cubic KNbO₃, -0.5% uniaxial strain along [001] by HSE06 (remark: doubtful: two programs disagree under PBEsol) -> absorption index k at 193 nm 1.224
PbSrAsBr (R3m, No. 160) by rev-vdW-DF2 -> absorption index k at 193 nm 1.449
Pd₂PtZn₂O₈ (C2/m, No. 12) by PBEsol (remark: doubtful: two programs disagree under PBEsol) -> absorption index k at 193 nm 1.214
ScCsSe₂O₈ (P-3m1, No. 164) by PBEsol -> absorption index k at 193 nm 0.680